Computed values

ωB97M-V//ωB97X-D3(BJ) predicts that gaseous Co(CF3)(CO)4 (name: tetracarbonyl(trifluoromethyl)cobalt) has a Co 3d share of the extra electron's orbital in the relaxed anion of 35 %, a C 2p share of the extra electron's orbital in the relaxed anion of 30 %, a O 2p share of the extra electron's orbital in the relaxed anion of 14 %, a C 2s share of the extra electron's orbital in the relaxed anion of 14 %, a share of the extra electron's orbital in the relaxed anion that lies outside the free atoms' occupied shells of 4 % and a root-mean-square radius of the extra electron's orbital in the relaxed anion of 1.8 Å.